crystal	space group	system	theory	remark	result
4H-SiC	P63mc	interstitial Mo, net spin 3 μB at charge +3 and 2 μB at charge +2	HSE06 + one-dimensional multiphonon theory	the spin is unsure; the repulsion is overstated; such values missed their lab check badly, and real capture can be far faster	direct multiphonon hole capture cross-section at 300 K, charge state +2 2e-20 cm²; direct multiphonon hole capture cross-section at 150 K, charge state +2 8.1e-22 cm²; direct multiphonon hole capture cross-section at 450 K, charge state +2 8.5e-20 cm²; direct multiphonon rate coefficient for hole capture at T = 300 K into the defect with initial charge q = +2 1.8e-13 cm³/s; local Arrhenius activation energy of the cross-section for capturing a hole at charge +2, near 300 K 0.10 eV
baddeleyite-type hafnium oxide	-	vacancy–zirconium defect pair (v_{O}–Zr_{Hf}), at the O site with 4 Hf neighbors (average distance 2.20 Å), spin moment 0 μB in the 0 charge state and 1 μB in the -1 charge state	HISS + one-dimensional multiphonon theory with HSE06 coupling	such values missed their lab check badly, and real capture can be far faster	electron capture cross section by direct multiphonon emission at 300 K for the defect in charge state 0 1.4e-14 cm²
Si (silicon)	-	vacancy–gallium defect pair (v_{Si}–Ga_{Si}), N↑ − N↓ equivalent to 1 μB at q = 0 and 2 μB at q = -1	DD-r²SCAN + one-dimensional multiphonon theory with HSE06 coupling	the spin is unsure; from an extrapolated curve; such values missed their lab check badly, and real capture can be far faster	electron capture cross section by direct multiphonon emission at 300 K for the defect in charge state 0 1.8e-17 cm²
α-quartz silica	P3_221, trigonal	iridium replacing silicon (Ir_{Si}), total spin moment of 0 μB in the +1 charge state and 1 μB in the 0 charge state, with a metastable structure in the 0 charge state	r²SCAN + one-dimensional multiphonon theory with HSE06 coupling	such values missed their lab check badly, and real capture can be far faster	direct multiphonon hole capture cross-section at 300 K, charge state 0 1.3e-16 cm²
β-Si3N4	P63/m	P on Si's site, net spin 1 μB at charge -2 and 0 μB at charge -3	HISS + one-dimensional multiphonon theory with HSE06 coupling	it has rearranged away from the named sites; one charge is never the lowest (negative U); the repulsion is overstated; such values missed their lab check badly, and real capture can be far faster	electron capture cross section by direct multiphonon emission at 300 K for the defect in charge state -2 3.4e-20 cm²
alpha-alumina	R-3c, rhombohedral	interstitial iridium (Ir_{i}), total spin moment of 1 μB in the 0 charge state and 0 μB in the -1 charge state, with a metastable structure in the 0 charge state	HSE06 + one-dimensional multiphonon theory	one charge is never the lowest (negative U); such values missed their lab check badly, and real capture can be far faster	electron capture cross section by direct multiphonon emission at 300 K for the defect in charge state 0 2.7e-19 cm²; electron capture cross section by direct multiphonon emission at 150 K for the defect in charge state 0 1.4e-19 cm²; electron capture cross section by direct multiphonon emission at 450 K for the defect in charge state 0 6.8e-19 cm²; C_n (300 K, direct multiphonon capture, defect charge q = 0 before capture) 5.2e-12 cm³/s; E_σ for electron capture near 300 K, initial charge state q = 0 0.05 eV
beta-gallium oxide	-	nickel replacing gallium (Ni_{Ga}), at the Ga site with 6 O neighbors (average distance 2.00 Å), spin moment 0 μB in the +1 charge state and 1 μB in the 0 charge state	DD-r²SCAN + one-dimensional multiphonon theory with HSE06 coupling	a lower electronic state was found; the host also self-traps holes; such values missed their lab check badly, and real capture can be far faster	direct multiphonon hole capture cross-section at 300 K, charge state 0 1.1e-15 cm²
wurtzite GaN	P63mc	interstitial Ir, net spin 1 μB at charge 0 and 0 μB at charge -1	DD-r²SCAN + one-dimensional multiphonon theory with HSE06 coupling	other routes probably dominate; such values missed their lab check badly, and real capture can be far faster	electron capture cross section by direct multiphonon emission at 300 K for the defect in charge state 0 1.4e-17 cm²
InGaZnO4 (IGZO)	P2/m, monoclinic	hydrogen–vacancy defect pair (H_{i}–v_{Ga}), cation-ordered structure, total magnetic moment 1 μB for q = -1 and 0 μB for q = -2	HISS + one-dimensional multiphonon theory with HSE06 coupling	one charge is never the lowest (negative U); depends on where the coupling is taken; such values missed their lab check badly, and real capture can be far faster	electron capture cross section by direct multiphonon emission at 300 K for the defect in charge state -1 1.6e-20 cm²
diamond (carbon)	-	interstitial hydrogen (H_{i}), N↑ − N↓ equivalent to 1 μB at q = 0 and 0 μB at q = -1	HISS + one-dimensional multiphonon theory with HSE06 coupling	other routes probably dominate; such values missed their lab check badly, and real capture can be far faster	electron capture cross section by direct multiphonon emission at 300 K for the defect in charge state 0 9.3e-23 cm²
ZnO (zinc oxide)	-	palladium replacing zinc (Pd_{Zn}), N↑ − N↓ equivalent to 3 μB at q = +1 and 2 μB at q = 0	DD-r²SCAN + one-dimensional multiphonon theory with HSE06 coupling	from an extrapolated curve; other routes probably dominate; such values missed their lab check badly, and real capture can be far faster	electron capture cross section by direct multiphonon emission at 300 K for the defect in charge state +1 4.4e-20 cm²
zinc-blende GeSi	F-43m, cubic	platinum replacing silicon (Pt_{Si}), ordered alloy, total magnetic moment 1 μB for q = +1 and 2 μB for q = 0	HISS + one-dimensional multiphonon theory with HSE06 coupling	the same atoms are lower as another defect; the spin is unsure; from an extrapolated curve; other routes probably dominate; such values missed their lab check badly, and real capture can be far faster	direct multiphonon hole capture cross-section at 300 K, charge state 0 9.5e-17 cm²